Calculations on Sn2Lu2O7 (C2/m, monoclinic) with vdW-DF yield a formation enthalpy of -2.50 eV/atom.
Calculations on BiAuSr (P-6m2, hexagonal) with DFT-PBEsol yield a formation enthalpy of -0.69 eV/atom.